Calculated properties

r2SCAN meta-GGA gives cubic MgZnAl4O8 (magnesium zinc aluminum oxide) (#216) (remark: doubtful) a hole mass (harmonic mean over directions) of 1.132 m_e.
DFT (PBEsol) predicts that orthorhombic YSc2InN4 (yttrium scandium indium nitride) (#25) (+2% biaxial strain in the (001) plane, other dimensions held) has a hole mass (harmonic mean over directions) of 0.363 m_e, an energy relative to the unstrained cell of 13.27 meV/atom and a mean in-plane stress, positive in tension of 8.501 GPa.
DFT (PBE) gives tetragonal KRbBrI (#123) (+3.6% biaxial strain in the (001) plane, other dimensions held) a hole mass (harmonic mean over directions) of 1.443 m_e, an energy relative to the unstrained cell of 9.176 meV/atom and a mean in-plane stress, positive in tension of 0.828 GPa.
revPBE predicts that tetragonal Na6O2BrI (#123) has a hole mass (harmonic mean over directions) of 1.484 m_e.
DFT (PBE) predicts that trigonal PbAl2HfO6 (lead aluminum hafnium oxide) (#164) has a hole mass (harmonic mean over directions) of 1.534 m_e.
DFT (PBE) gives rhombohedral InGa2AlO6 (indium gallium aluminum oxide) (#146) (-1.2% biaxial strain in the (0001) plane) (remark: doubtful) a hole mass (harmonic mean over directions) of 1.631 m_e.
DFT-LDA predicts that a 2D slab of InAl5Te3Se3 has a hole mass (harmonic mean over directions) of 2.314 m_e.
DFT (PBEsol) predicts that tetragonal ScAgHf2O6 (scandium silver hafnium oxide) (#121) (remark: doubtful) has a hole mass (harmonic mean over directions) of 1.536 m_e.
DFT (PBE) gives βII-lithium orthovanadate (at 3 GPa) (remark: doubtful) a hole mass (harmonic mean over directions) of 2.818 m_e.
DFT (PBEsol) predicts that rhombohedral ScNaF4 (scandium sodium fluoride) (#166) (+2.4% uniaxial strain along [0001], other dimensions held) (remark: doubtful) has a hole mass (harmonic mean over directions) of 2.774 m_e.
rSCAN gives monoclinic Ge4SSeTe2 (#6) a hole mass (harmonic mean over directions) of 0.203 m_e.
DFT (PBE) predicts that rhombohedral Al2PAs (#160) has a hole mass (harmonic mean over directions) of 0.277 m_e, a shear modulus (Hill average) of 44.37 GPa, a Young's modulus (Hill average) of 110.9 GPa, an elastic constant C11 of 141.0 GPa and an elastic constant C12 of 44.62 GPa.
r2SCAN meta-GGA gives monoclinic titanium tetrachloride (TiCl4) (#13) (on the lattice of HfCl4) (remark: doubtful) a hole mass (harmonic mean over directions) of 2.271 m_e.
r2SCAN+D3(BJ) predicts that α-PbO (P4/nmm) has a hole mass (harmonic mean over directions) of 2.812 m_e.
GLLB-SC predicts that cubic barium zirconate (+2.4% uniaxial strain along [111]) has a hole mass (harmonic mean over directions) of 1.558 m_e.
BLYP gives rhombohedral YZnGaO4 (yttrium zinc gallium oxide) (#160) (+1.6% biaxial strain in the (10-10) plane, other dimensions held) (remark: doubtful) a hole mass (harmonic mean over directions) of 1.732 m_e.
DFT (PBEsol) predicts that orthorhombic Ta3NbO10 (tantalum niobium oxide) (#25) (+2% biaxial strain in the (100) plane) has a hole mass (harmonic mean over directions) of 1.875 m_e, an energy relative to the unstrained cell of 15.14 meV/atom and a mean in-plane stress, positive in tension of 9.234 GPa.
rSCAN gives beta-Zn2V2O7 (C2/m) (-1.2% uniaxial strain along [100]) (remark: doubtful) a hole mass (harmonic mean over directions) of 2.550 m_e.
DFT (PBE) gives MgZnGa4O8 (F-43m) a hole mass (harmonic mean over directions) of 2.362 m_e.
PBE+D3(BJ) predicts that orthorhombic GaAlAsP (#25) (+2.4% biaxial strain in the (010) plane) has a hole mass (harmonic mean over directions) of 0.211 m_e.
DFT (PBE) gives monoclinic SnSi3O8 (#12) (+1% biaxial strain in the (100) plane, other dimensions held) a hole mass (harmonic mean over directions) of 1.391 m_e, an energy relative to the unstrained cell of 3.201 meV/atom and a mean in-plane stress, positive in tension of 6.128 GPa.
DFT (PBE) predicts that orthorhombic Hf3SnO8 (hafnium tin oxide) (#25) (-1% uniaxial strain along [100]) (remark: doubtful) has a hole mass (harmonic mean over directions) of 1.443 m_e.
LAK predicts that rhombohedral Cd2BiTaO6 (cadmium bismuth tantalum oxide) (#148) (-2% biaxial strain in the (0001) plane) (remark: doubtful) has a hole mass (harmonic mean over directions) of 0.706 m_e.
DFT (PBEsol) predicts that trigonal Cd2SSe (#156) has a hole mass (harmonic mean over directions) of 0.246 m_e.